DFT results

HSE06 (relaxed in HSE06) run on O_i in a-In-Ga-O (In:Ga = 2:1), at a site where it rests at charge 0 as a peroxide ion, with O bonded to Ga at 1.88 Å, In at 2.39 Å, and O bonded to Ga at 1.90 Å, In at 2.23 Å (remark: a learned potential made the glass; not checked against measurements, and a related check on crystals missed; one site in one model) finished: transition level (0/2−) above E_v = 1.42 eV
G0W0 from r²SCAN + r²SCAN relaxation energies run on α-Al2O3 in R-3c, interstitial B (remark: a lower state may be missing; the host's gap may be too narrow; not converged with the cell's size; not checked against measurements) finished: triple acceptor level (2−/3−) above E_v = 7.22 eV